At the r2SCAN+rVV10 level, an I atom (bonded to 3 Pt of the surface; one of 2 alike) of reacted SiH2I2 (split into SiH (on Pt), H (on Pt) and 2 × I (on Pt)) on bare (111)-oriented platinum surface (surface coverage 0.94 nm⁻²) (remark: other products may be lower) shows a shortest bond length I-Pt (to the surface) of 2.69 Å, a longest bond length I-Pt (to the surface) of 2.70 Å and a height above the adsorbate-free surface's top heavy atom of 2.1 Å.